Relaxed structures from a DFT study of RuCp2 adsorbed on Al-terminated RuAl(100) precovered with 6.2 CH3 per nm²

They can include metastable forms and reference structures, such as a clean host or a free molecule. Learned potentials proposed many of the starting structures, and made any amorphous part.

A slab (Al72C20H40Ru55), relaxed in rev-vdW-DF2 with the first 72 atoms held:
187
Lattice="12.6974 0 0 0 12.6974 0 0 0 30" pbc="T T F"
Al 0 0 6
Al 4.233 0 6
Al 8.465 0 6
Al 2.116 2.116 6
Al 6.349 2.116 6
Al 10.581 2.116 6
Al 0 4.233 6
Al 4.233 4.233 6
Al 8.465 4.233 6
Al 2.116 6.349 6
Al 6.349 6.349 6
Al 10.581 6.349 6
Al 0 8.465 6
Al 4.233 8.465 6
Al 8.465 8.465 6
Al 2.116 10.581 6
Al 6.349 10.581 6
Al 10.581 10.581 6
Ru 2.116 0 7.496
Ru 6.349 0 7.496
Ru 10.581 0 7.496
Ru 0 2.116 7.496
Ru 4.233 2.116 7.496
Ru 8.465 2.116 7.496
Ru 2.116 4.233 7.496
Ru 6.349 4.233 7.496
Ru 10.581 4.233 7.496
Ru 0 6.349 7.496
Ru 4.233 6.349 7.496
Ru 8.465 6.349 7.496
Ru 2.116 8.465 7.496
Ru 6.349 8.465 7.496
Ru 10.581 8.465 7.496
Ru 0 10.581 7.496
Ru 4.233 10.581 7.496
Ru 8.465 10.581 7.496
Al 0 0 8.993
Al 4.233 0 8.993
Al 8.465 0 8.993
Al 2.116 2.116 8.993
Al 6.349 2.116 8.993
Al 10.581 2.116 8.993
Al 0 4.233 8.993
Al 4.233 4.233 8.993
Al 8.465 4.233 8.993
Al 2.116 6.349 8.993
Al 6.349 6.349 8.993
Al 10.581 6.349 8.993
Al 0 8.465 8.993
Al 4.233 8.465 8.993
Al 8.465 8.465 8.993
Al 2.116 10.581 8.993
Al 6.349 10.581 8.993
Al 10.581 10.581 8.993
Ru 2.116 0 10.489
Ru 6.349 0 10.489
Ru 10.581 0 10.489
Ru 0 2.116 10.489
Ru 4.233 2.116 10.489
Ru 8.465 2.116 10.489
Ru 2.116 4.233 10.489
Ru 6.349 4.233 10.489
Ru 10.581 4.233 10.489
Ru 0 6.349 10.489
Ru 4.233 6.349 10.489
Ru 8.465 6.349 10.489
Ru 2.116 8.465 10.489
Ru 6.349 8.465 10.489
Ru 10.581 8.465 10.489
Ru 0 10.581 10.489
Ru 4.233 10.581 10.489
Ru 8.465 10.581 10.489
Al 10.58 2.109 11.948
Al 4.233 0.002 11.985
Al 2.112 2.116 11.958
Al 6.353 2.115 11.959
Al 0.007 4.237 11.986
Al 4.233 4.237 11.985
Al 8.458 4.235 11.987
Al 6.342 6.346 11.982
Al 10.582 6.336 11.956
Al 2.121 6.351 11.983
Al 0.007 8.468 11.957
Al 4.229 8.465 11.964
Al 8.457 8.468 11.954
Al 2.119 10.581 11.983
Al 6.347 10.579 11.983
Al 10.582 10.593 11.966
Al 0.004 12.693 11.991
Al 8.463 12.692 11.99
Ru 4.233 2.124 13.446
Ru 10.58 8.466 13.435
Ru 0.003 2.117 13.468
Ru 8.462 2.115 13.473
Ru 10.582 4.238 13.497
Ru 2.116 4.282 13.542
Ru 6.349 4.278 13.542
Ru 0.032 6.313 13.541
Ru 4.229 6.298 13.53
Ru 8.432 6.312 13.537
Ru 2.106 8.469 13.48
Ru 6.353 8.461 13.472
Ru 0.033 10.623 13.55
Ru 4.233 10.638 13.525
Ru 6.35 12.646 13.54
Ru 2.12 12.65 13.543
Ru 10.581 12.675 13.518
Ru 8.434 10.62 13.551
Al 2.121 2.118 14.705
Al 6.345 2.115 14.705
Al 10.582 2.11 14.707
Al 10.58 6.362 14.743
Al 4.231 8.466 14.697
Al 8.477 8.464 14.733
Al 12.678 8.467 14.742
Al 10.582 10.548 14.795
Al 0.001 0.043 15.073
Al 8.466 0.036 15.078
Al 4.242 0.069 15.069
Al 4.232 4.186 15.072
Al 8.473 4.196 15.066
Al 12.692 4.195 15.066
Al 2.136 6.394 15.085
Al 6.322 6.386 15.079
Al 2.146 10.546 15.088
Al 6.321 10.532 15.081
C 4.295 0.427 17.041
C 8.519 0.256 17.075
C 12.618 0.313 17.068
C 4.232 3.97 17.063
C 8.62 4.044 17.059
C 12.581 3.991 17.058
C 2.134 6.606 17.077
C 6.318 6.58 17.072
C 6.185 10.237 17.06
C 2.319 10.374 17.08
H 4.921 1.311 17.249
H 11.809 3.259 17.347
H 6.639 9.279 17.35
H 0.197 9.359 17.35
C 10.738 10.037 17.347
H 10.824 11.122 17.255
H 3.292 0.653 17.444
H 0.775 0.922 17.411
H 11.707 0.862 17.366
H 9.283 0.991 17.382
H 3.4 3.329 17.402
H 9.454 3.385 17.353
H 5.163 3.497 17.417
H 3.084 7.036 17.438
H 5.405 7.084 17.432
H 7.169 7.195 17.408
H 1.334 7.287 17.412
C 11.841 9.103 17.443
H 2.328 9.32 17.404
H 5.128 10.159 17.359
H 3.274 10.808 17.402
H 7.552 0.635 17.453
H 0.834 3.638 17.493
H 7.708 3.632 17.523
H 8.807 5.021 17.535
H 4.142 4.93 17.588
H 12.328 4.933 17.572
H 6.386 5.616 17.594
H 1.991 5.653 17.605
C 9.523 9.311 17.633
H 8.727 12.025 17.629
H 4.707 12.299 17.637
H 8.526 9.739 17.668
H 1.545 10.903 17.655
H 6.633 11.037 17.67
H 12.643 12.086 17.665
C 11.297 7.811 17.763
H 11.871 6.899 17.906
C 9.872 7.94 17.878
H 9.18 7.139 18.125
Ru 10.842 9.228 19.365
H 11.361 11.841 20.581
H 0.595 9.955 20.798
C 11.207 10.797 20.844
C 12.228 9.8 20.957
C 9.945 10.175 21.117
H 8.975 10.667 21.108
C 11.599 8.558 21.3
C 10.187 8.79 21.399
H 12.103 7.608 21.455
H 9.433 8.047 21.646

A slab (Al72C20H40Ru55), relaxed in rev-vdW-DF2 with the first 72 atoms held:
187
Lattice="12.6974 0 0 0 12.6974 0 0 0 30" pbc="T T F"
Al 0 0 6
Al 4.233 0 6
Al 8.465 0 6
Al 2.116 2.116 6
Al 6.349 2.116 6
Al 10.581 2.116 6
Al 0 4.233 6
Al 4.233 4.233 6
Al 8.465 4.233 6
Al 2.116 6.349 6
Al 6.349 6.349 6
Al 10.581 6.349 6
Al 0 8.465 6
Al 4.233 8.465 6
Al 8.465 8.465 6
Al 2.116 10.581 6
Al 6.349 10.581 6
Al 10.581 10.581 6
Ru 2.116 0 7.496
Ru 6.349 0 7.496
Ru 10.581 0 7.496
Ru 0 2.116 7.496
Ru 4.233 2.116 7.496
Ru 8.465 2.116 7.496
Ru 2.116 4.233 7.496
Ru 6.349 4.233 7.496
Ru 10.581 4.233 7.496
Ru 0 6.349 7.496
Ru 4.233 6.349 7.496
Ru 8.465 6.349 7.496
Ru 2.116 8.465 7.496
Ru 6.349 8.465 7.496
Ru 10.581 8.465 7.496
Ru 0 10.581 7.496
Ru 4.233 10.581 7.496
Ru 8.465 10.581 7.496
Al 0 0 8.993
Al 4.233 0 8.993
Al 8.465 0 8.993
Al 2.116 2.116 8.993
Al 6.349 2.116 8.993
Al 10.581 2.116 8.993
Al 0 4.233 8.993
Al 4.233 4.233 8.993
Al 8.465 4.233 8.993
Al 2.116 6.349 8.993
Al 6.349 6.349 8.993
Al 10.581 6.349 8.993
Al 0 8.465 8.993
Al 4.233 8.465 8.993
Al 8.465 8.465 8.993
Al 2.116 10.581 8.993
Al 6.349 10.581 8.993
Al 10.581 10.581 8.993
Ru 2.116 0 10.489
Ru 6.349 0 10.489
Ru 10.581 0 10.489
Ru 0 2.116 10.489
Ru 4.233 2.116 10.489
Ru 8.465 2.116 10.489
Ru 2.116 4.233 10.489
Ru 6.349 4.233 10.489
Ru 10.581 4.233 10.489
Ru 0 6.349 10.489
Ru 4.233 6.349 10.489
Ru 8.465 6.349 10.489
Ru 2.116 8.465 10.489
Ru 6.349 8.465 10.489
Ru 10.581 8.465 10.489
Ru 0 10.581 10.489
Ru 4.233 10.581 10.489
Ru 8.465 10.581 10.489
Al 8.458 0.001 11.948
Al 4.244 -0.001 11.966
Al 12.685 -0.001 11.957
Al 2.119 2.123 11.954
Al 6.343 2.119 11.99
Al 10.583 2.123 11.987
Al 4.23 4.234 11.982
Al 8.463 4.228 11.958
Al 12.695 4.239 11.982
Al 6.351 6.348 11.985
Al 10.586 6.349 11.985
Al 2.117 6.352 11.963
Al 0.003 8.46 11.984
Al 4.233 8.462 11.983
Al 8.465 8.469 11.958
Al 2.119 10.574 11.957
Al 6.344 10.578 11.991
Al 10.586 10.574 11.987
Ru 2.117 0.001 13.435
Ru 8.473 6.349 13.446
Ru 6.326 0.001 13.518
Ru 10.587 -0.001 13.497
Ru 8.463 2.119 13.472
Ru 12.66 2.149 13.537
Ru 2.112 4.228 13.472
Ru 6.297 4.232 13.54
Ru 10.627 4.232 13.542
Ru 4.289 6.348 13.524
Ru 12.646 6.351 13.53
Ru 2.121 8.475 13.48
Ru 6.302 8.461 13.543
Ru 10.631 8.466 13.542
Ru 12.662 10.549 13.541
Ru 8.465 10.578 13.469
Ru 4.27 2.147 13.55
Ru 4.274 10.549 13.55
Al 0.014 0.001 14.743
Al 8.459 0 14.707
Al 2.115 2.104 14.733
Al 8.463 4.236 14.705
Al 2.118 6.35 14.697
Al 8.467 8.46 14.706
Al 2.118 10.6 14.741
Al 4.199 -0.001 14.796
Al 6.384 2.116 15.078
Al 10.543 2.109 15.066
Al 0.037 4.258 15.08
Al 4.183 4.26 15.08
Al 6.418 6.339 15.068
Al 10.535 6.35 15.072
Al 0.046 8.444 15.084
Al 4.199 8.434 15.088
Al 6.391 10.581 15.073
Al 10.544 10.587 15.067
C 6.779 6.279 17.04
C 10.376 1.967 17.058
C 6.594 2.065 17.076
C 0.226 4.253 17.073
C 3.883 4.404 17.058
C 10.321 6.356 17.063
C 4.041 8.262 17.08
C 0.27 8.441 17.075
C 6.655 10.666 17.068
C 10.348 10.704 17.059
H 7.662 5.651 17.244
H 9.7 1.144 17.349
H 2.915 3.967 17.345
H 9.613 11.473 17.349
H 4.782 12.543 17.261
C 3.694 12.586 17.347
H 7.28 1.26 17.395
H 7.027 3.011 17.448
H 0.828 3.392 17.409
H 0.74 5.158 17.439
H 9.847 5.426 17.421
H 3.82 5.463 17.354
H 9.681 7.19 17.4
H 4.449 7.293 17.394
H 7.008 7.28 17.447
H 0.682 7.481 17.431
H 2.992 8.286 17.419
H 0.974 9.223 17.402
H 7.224 9.788 17.424
H 3.101 10.405 17.366
H 7.242 11.555 17.361
H 11.345 1.767 17.544
H 9.972 2.887 17.516
H 10.003 9.753 17.5
C 2.805 11.447 17.454
C 2.92 1.077 17.62
H 5.651 1.918 17.627
H 3.31 2.09 17.648
H 11.956 4.195 17.591
H 5.954 5.866 17.636
H 11.281 6.447 17.587
H 12.023 8.605 17.612
H 4.605 9.016 17.65
H 11.292 10.965 17.565
H 4.672 3.946 17.673
H 5.727 10.689 17.66
C 1.492 11.943 17.767
C 1.564 0.676 17.867
H 0.603 11.336 17.915
H 0.735 1.339 18.105
Ru 2.887 12.474 19.366
H 5.521 12.115 20.595
H 3.747 10.081 20.824
C 4.469 12.212 20.853
C 3.531 11.136 20.972
C 3.775 0.741 21.113
H 4.211 1.737 21.097
C 2.255 11.697 21.305
C 2.405 0.423 21.393
H 1.334 11.141 21.462
H 1.62 1.136 21.63

A slab (Al72C20H40Ru55), relaxed in rev-vdW-DF2 with the first 72 atoms held:
187
Lattice="12.6974 0 0 0 12.6974 0 0 0 30" pbc="T T F"
Al 0 0 6
Al 4.233 0 6
Al 8.465 0 6
Al 2.116 2.116 6
Al 6.349 2.116 6
Al 10.581 2.116 6
Al 0 4.233 6
Al 4.233 4.233 6
Al 8.465 4.233 6
Al 2.116 6.349 6
Al 6.349 6.349 6
Al 10.581 6.349 6
Al 0 8.465 6
Al 4.233 8.465 6
Al 8.465 8.465 6
Al 2.116 10.581 6
Al 6.349 10.581 6
Al 10.581 10.581 6
Ru 2.116 0 7.496
Ru 6.349 0 7.496
Ru 10.581 0 7.496
Ru 0 2.116 7.496
Ru 4.233 2.116 7.496
Ru 8.465 2.116 7.496
Ru 2.116 4.233 7.496
Ru 6.349 4.233 7.496
Ru 10.581 4.233 7.496
Ru 0 6.349 7.496
Ru 4.233 6.349 7.496
Ru 8.465 6.349 7.496
Ru 2.116 8.465 7.496
Ru 6.349 8.465 7.496
Ru 10.581 8.465 7.496
Ru 0 10.581 7.496
Ru 4.233 10.581 7.496
Ru 8.465 10.581 7.496
Al 0 0 8.993
Al 4.233 0 8.993
Al 8.465 0 8.993
Al 2.116 2.116 8.993
Al 6.349 2.116 8.993
Al 10.581 2.116 8.993
Al 0 4.233 8.993
Al 4.233 4.233 8.993
Al 8.465 4.233 8.993
Al 2.116 6.349 8.993
Al 6.349 6.349 8.993
Al 10.581 6.349 8.993
Al 0 8.465 8.993
Al 4.233 8.465 8.993
Al 8.465 8.465 8.993
Al 2.116 10.581 8.993
Al 6.349 10.581 8.993
Al 10.581 10.581 8.993
Ru 2.116 0 10.489
Ru 6.349 0 10.489
Ru 10.581 0 10.489
Ru 0 2.116 10.489
Ru 4.233 2.116 10.489
Ru 8.465 2.116 10.489
Ru 2.116 4.233 10.489
Ru 6.349 4.233 10.489
Ru 10.581 4.233 10.489
Ru 0 6.349 10.489
Ru 4.233 6.349 10.489
Ru 8.465 6.349 10.489
Ru 2.116 8.465 10.489
Ru 6.349 8.465 10.489
Ru 10.581 8.465 10.489
Ru 0 10.581 10.489
Ru 4.233 10.581 10.489
Ru 8.465 10.581 10.489
Al 8.457 0.001 11.948
Al 4.244 -0.001 11.966
Al 12.685 -0.001 11.956
Al 2.119 2.123 11.954
Al 6.344 2.119 11.99
Al 10.583 2.123 11.987
Al 4.23 4.235 11.982
Al 8.464 4.228 11.959
Al 12.695 4.239 11.982
Al 6.351 6.348 11.985
Al 10.586 6.349 11.985
Al 2.117 6.351 11.963
Al 0.003 8.46 11.984
Al 4.233 8.462 11.983
Al 8.465 8.469 11.958
Al 2.119 10.574 11.957
Al 6.344 10.578 11.991
Al 10.586 10.574 11.987
Ru 2.117 0 13.435
Ru 8.473 6.349 13.446
Ru 6.325 0.001 13.519
Ru 10.587 -0.001 13.497
Ru 8.463 2.119 13.473
Ru 12.66 2.149 13.537
Ru 2.112 4.228 13.472
Ru 6.297 4.232 13.54
Ru 10.627 4.232 13.542
Ru 4.29 6.349 13.524
Ru 12.646 6.351 13.53
Ru 2.121 8.474 13.48
Ru 6.303 8.461 13.543
Ru 10.631 8.466 13.542
Ru 12.662 10.549 13.54
Ru 8.466 10.578 13.469
Ru 4.271 2.147 13.55
Ru 4.274 10.549 13.55
Al 0.014 0.001 14.743
Al 8.459 0 14.708
Al 2.115 2.103 14.732
Al 8.463 4.236 14.705
Al 2.118 6.35 14.697
Al 8.467 8.46 14.706
Al 2.118 10.599 14.741
Al 4.198 -0.001 14.798
Al 6.384 2.117 15.078
Al 10.543 2.109 15.066
Al 0.037 4.258 15.08
Al 4.183 4.261 15.081
Al 6.418 6.339 15.068
Al 10.535 6.35 15.073
Al 0.046 8.444 15.083
Al 4.199 8.435 15.088
Al 6.392 10.582 15.073
Al 10.545 10.587 15.067
C 6.782 6.284 17.04
C 10.379 1.967 17.059
C 6.598 2.067 17.076
C 0.228 4.258 17.073
C 3.886 4.414 17.059
C 10.323 6.355 17.063
C 4.045 8.269 17.081
C 0.272 8.445 17.074
C 6.661 10.668 17.068
C 10.359 10.707 17.06
H 7.664 5.654 17.245
H 4.795 12.547 17.239
H 9.701 1.147 17.35
H 3.829 5.475 17.346
C 3.708 12.594 17.331
H 7.285 1.264 17.394
H 7.031 3.014 17.445
H 0.84 3.405 17.41
H 2.916 3.986 17.353
H 0.731 5.17 17.436
H 9.849 5.425 17.422
H 9.685 7.189 17.401
H 4.447 7.299 17.399
H 7.015 7.286 17.442
H 0.697 7.491 17.432
H 2.998 8.301 17.422
H 0.965 9.238 17.398
H 7.222 9.785 17.422
H 3.112 10.414 17.403
H 9.635 11.485 17.353
H 7.258 11.551 17.356
H 11.348 1.764 17.543
H 9.979 2.889 17.517
H 10.005 9.76 17.503
C 2.819 11.459 17.475
C 2.937 1.093 17.584
H 5.657 1.921 17.631
H 3.328 2.105 17.586
H 11.96 4.19 17.592
H 5.957 5.878 17.64
H 11.284 6.445 17.586
H 12.023 8.598 17.611
H 4.616 9.021 17.645
H 11.309 10.957 17.558
H 4.674 3.957 17.677
H 5.736 10.702 17.664
C 1.51 11.963 17.789
C 1.583 0.697 17.855
H 0.622 11.36 17.961
H 0.757 1.366 18.086
Ru 2.925 12.534 19.359
H 5.586 12.335 20.566
H 3.926 10.212 20.844
C 4.533 12.379 20.834
H 4.16 1.891 21.048
C 3.655 11.257 20.978
C 3.778 0.873 21.084
C 2.354 11.754 21.316
C 2.43 0.488 21.382
H 1.466 11.152 21.491
H 1.61 1.161 21.617

A slab (Al72C20H40Ru55), relaxed in rev-vdW-DF2 with the first 72 atoms held:
187
Lattice="12.6974 0 0 0 12.6974 0 0 0 30" pbc="T T F"
Al 0 0 6
Al 4.233 0 6
Al 8.465 0 6
Al 2.116 2.116 6
Al 6.349 2.116 6
Al 10.581 2.116 6
Al 0 4.233 6
Al 4.233 4.233 6
Al 8.465 4.233 6
Al 2.116 6.349 6
Al 6.349 6.349 6
Al 10.581 6.349 6
Al 0 8.465 6
Al 4.233 8.465 6
Al 8.465 8.465 6
Al 2.116 10.581 6
Al 6.349 10.581 6
Al 10.581 10.581 6
Ru 2.116 0 7.496
Ru 6.349 0 7.496
Ru 10.581 0 7.496
Ru 0 2.116 7.496
Ru 4.233 2.116 7.496
Ru 8.465 2.116 7.496
Ru 2.116 4.233 7.496
Ru 6.349 4.233 7.496
Ru 10.581 4.233 7.496
Ru 0 6.349 7.496
Ru 4.233 6.349 7.496
Ru 8.465 6.349 7.496
Ru 2.116 8.465 7.496
Ru 6.349 8.465 7.496
Ru 10.581 8.465 7.496
Ru 0 10.581 7.496
Ru 4.233 10.581 7.496
Ru 8.465 10.581 7.496
Al 0 0 8.993
Al 4.233 0 8.993
Al 8.465 0 8.993
Al 2.116 2.116 8.993
Al 6.349 2.116 8.993
Al 10.581 2.116 8.993
Al 0 4.233 8.993
Al 4.233 4.233 8.993
Al 8.465 4.233 8.993
Al 2.116 6.349 8.993
Al 6.349 6.349 8.993
Al 10.581 6.349 8.993
Al 0 8.465 8.993
Al 4.233 8.465 8.993
Al 8.465 8.465 8.993
Al 2.116 10.581 8.993
Al 6.349 10.581 8.993
Al 10.581 10.581 8.993
Ru 2.116 0 10.489
Ru 6.349 0 10.489
Ru 10.581 0 10.489
Ru 0 2.116 10.489
Ru 4.233 2.116 10.489
Ru 8.465 2.116 10.489
Ru 2.116 4.233 10.489
Ru 6.349 4.233 10.489
Ru 10.581 4.233 10.489
Ru 0 6.349 10.489
Ru 4.233 6.349 10.489
Ru 8.465 6.349 10.489
Ru 2.116 8.465 10.489
Ru 6.349 8.465 10.489
Ru 10.581 8.465 10.489
Ru 0 10.581 10.489
Ru 4.233 10.581 10.489
Ru 8.465 10.581 10.489
Al 0.004 4.232 11.946
Al 4.227 4.232 11.947
Al 4.242 -0.001 11.957
Al 12.686 0.008 11.952
Al 2.117 2.116 11.988
Al 6.357 2.114 11.987
Al 10.571 2.111 11.995
Al 8.469 4.232 11.965
Al 6.356 6.349 11.987
Al 2.117 6.352 11.989
Al 10.571 6.355 11.994
Al 4.241 8.466 11.958
Al 8.459 8.471 11.981
Al 12.687 8.457 11.953
Al 2.121 10.581 11.976
Al 6.361 10.58 11.979
Al 10.582 10.581 11.987
Al 8.46 12.69 11.981
Ru 2.117 0.002 13.508
Ru 6.384 0.039 13.53
Ru 10.533 0.006 13.525
Ru 0.004 2.116 13.486
Ru 4.227 2.11 13.493
Ru 2.115 4.233 13.504
Ru 6.353 4.231 13.468
Ru 10.58 4.234 13.476
Ru 0.004 6.348 13.484
Ru 4.225 6.355 13.492
Ru 6.381 8.423 13.531
Ru 2.117 8.466 13.515
Ru 10.533 8.46 13.526
Ru 0.009 10.581 13.451
Ru 4.204 10.581 13.492
Ru 8.521 10.579 13.536
Ru 8.465 2.074 13.555
Ru 8.465 6.389 13.553
Al 12.671 -0.001 14.717
Al 4.236 4.232 14.718
Al 8.469 4.232 14.731
Al 12.693 4.233 14.728
Al 12.67 8.466 14.718
Al 6.355 10.58 14.722
Al 4.249 8.47 14.756
Al 4.25 12.695 14.751
Al 2.081 10.586 15.047
Al 2.117 2.113 15.06
Al 10.598 2.135 15.059
Al 6.328 2.161 15.066
Al 6.325 6.299 15.065
Al 10.6 6.333 15.059
Al 2.112 6.355 15.059
Al 8.459 8.491 15.104
Al 10.654 10.582 15.059
Al 8.462 12.667 15.107
C 10.781 2.31 17.046
C 6.064 2.36 17.045
C 6.054 6.046 17.039
C 10.815 6.186 17.046
C 11.073 10.599 17.023
C 1.983 10.657 17.03
C 2.123 2.095 17.061
C 2.105 6.37 17.06
C 8.438 8.524 17.094
C 8.463 12.567 17.096
H 5.188 5.387 17.234
H 5.289 3.114 17.267
H 11.43 3.16 17.316
H 11.567 5.424 17.314
H 11.745 9.766 17.299
H 11.602 11.528 17.306
H 1.174 11.32 17.377
H 8.133 11.573 17.441
H 9.472 0.024 17.5
H 2.445 1.115 17.456
H 5.725 1.423 17.518
H 11.226 1.412 17.509
H 1.121 2.294 17.479
H 9.811 2.479 17.544
H 2.805 2.851 17.487
H 2.163 5.353 17.488
H 6.923 5.574 17.531
H 1.187 6.831 17.463
H 2.959 6.94 17.468
H 11.155 7.134 17.498
H 7.94 7.64 17.516
H 9.459 8.541 17.498
H 7.921 9.413 17.493
H 1.807 9.668 17.487
H 2.918 11.043 17.461
H 7.809 0.616 17.566
H 6.977 2.684 17.574
H 9.877 5.907 17.556
H 5.849 6.984 17.579
H 5.671 9.093 17.63
H 10.184 10.53 17.662
H 5.971 11.799 17.678
C 5.19 9.779 18.325
C 5.351 11.207 18.348
C 4.304 9.415 19.392
C 4.563 11.723 19.432
H 3.974 8.406 19.632
H 4.465 0.073 19.707
H 8.863 11.258 19.833
H 8.411 8.59 19.976
C 3.919 10.615 20.075
Ru 6.088 10.37 20.221
C 7.981 9.345 20.63
C 8.219 10.756 20.551
H 3.244 10.675 20.924
C 7.456 11.393 21.584
C 7.07 9.109 21.711
H 7.426 12.46 21.789
H 6.696 8.14 22.03
C 6.745 10.374 22.301
H 6.082 10.534 23.147
